Computed values

Formula & Space group & System & Functional & Remark & Result \\
\hline
Sn2Zn3Se3Te2 & R-3m & - & HSE06 hybrid DFT & - & electronic DOS in a window of about ±0.2 eV centered on the Fermi energy 0.093 states/eV per atom \\
Nb2SiC & P63/mmc & +1% biaxial strain in the (0001) plane & WC & - & electronic DOS in a window of about ±0.2 eV centered on the Fermi energy 0.346 states/eV per atom \\
ZrAl2 & P6222 & on the lattice of ZrSi2 & HSE06 hybrid DFT & - & electronic DOS in a window of about ±0.2 eV centered on the Fermi energy 0.875 states/eV per atom; elastic constant C11 -23.32 GPa; elastic constant C12 338.9 GPa; elastic constant C13 102.8 GPa; elastic constant C33 343.4 GPa; elastic constant C44 -493.3 GPa \\
Pt₄NiCu₅ & P4/mmm, tetragonal & +2% biaxial strain in (001), no Poisson relaxation & DFT-LDA & doubtful & electronic DOS in a window of about ±0.2 eV centered on the Fermi energy 1.119 states/eV per atom; spin polarization around the Fermi energy -21.27 %; max. atomic spin moment m_s 0.322 Bohr magnetons \\